First-principles data

SnZnKTe3 (space group P21/m, #11) | r2SCAN+rVV10 | magnitude of e²qQ/h at the Zn site 2.89 MHz | Zn NQR frequency ν_NQR (highest line) 0.818 MHz | Sn-site Vzz 1.92 ×10²¹ V/m² | ηQ(Sn) 0.76
Rh3MgLa2As4 (space group P-4m2, #115) | r2SCAN meta-GGA | free-carrier plasma energy without interband screening 3.79 eV | minimum unscreened plasma energy over polarizations 2.54 eV | ħω of the lowest plasmon 16.16 eV | solar absorptance at zero transmittance 50 % | visible transmittance T_vis at a film thickness of 10 nm 37 % | width of the hyperbolic frequency range 0.00 eV